DFT results

Compound & System & Theory & Remark & Result \\
\hline
substrate-free ZrO$_2$ film with a thickness of 6 cation layers, cut parallel to the (010) plane of the polar Pca21 crystal & polarization along c, fluorine substituted for oxygen 2:1 on both surfaces, 1 O replaced per surface per 27 Å² cell & r2SCAN+rVV10 & not checked against measurements; the bare film is only metastable & energy change from the bare film (per O replaced by 2 F, taking up HF and giving off H2O, negative if favorable) -2.668 eV; change in ionisation energy from the bare film (from the bulk band edge, mean of both faces) 1.21 eV \\
freestanding (101)-oriented tetragonal Hf$_{0.5}$Zr$_{0.5}$O$_2$ (P42/nmc) thin film with a thickness of 5 cation layers & hkl referred to a 3.6×3.6×5.2 Å cell, Hf/Zr alternating planes, each face with 1 × (2 N for 3 O) per 45 Å² & r2SCAN on r2SCAN+rVV10 geometries & not checked against measurements; the bare film is only metastable; it may have no barrier to the lower form; only metastable & energy change from the bare film (per 3 O replaced by 2 N, taking up NH3 and giving off H2O, negative if favorable) 4.960 eV \\
freestanding (112)-oriented tetragonal HfO$_2$ (P42/nmc) thin film with a thickness of 8 cation layers & indexed with a = 3.6 Å, b = 3.6 Å, c = 5.2 Å, coverage of 3 H$_2$O per 36 Å² on each surface & PBEsol on r2SCAN+rVV10 geometries & the same calculation in r2SCAN+rVV10 missed its lab check; the bare film is only metastable; it may have no barrier to the lower form; only metastable & energy change from the bare film (per H2O taken up, negative if favorable) -1.462 eV \\
freestanding Al$_2$O$_3$ thin film with (001) surfaces and 6 cation layers derived from the bulk θ structure (C2/m) & orientation referred to a 11.8 Å × 2.9 Å × 5.6 Å cell, 2×1 periodic cell, after adsorption of 2 HCl per 34 Å² on each face & one-shot HSE06 on r2SCAN+rVV10 orbitals and geometries & not checked against measurements & energy change from the bare film (per HCl taken up, negative if favorable) -2.002 eV \\
unsupported w-AlN(0001) film (P6_3mc, 6 cation layers) & 2×2 slab, 1 × (N³⁻ adsorbed on the +P side, N³⁻ vacancy on the −P side) per 33 Å² & PBEsol on r2SCAN+rVV10 geometries & not checked against measurements; unsure, as the film's gap is nearly or fully closed in r2SCAN+rVV10; the bare film is only metastable & energy change from the bare film (per pair of charges put on the faces, negative if favorable) -1.657 eV \\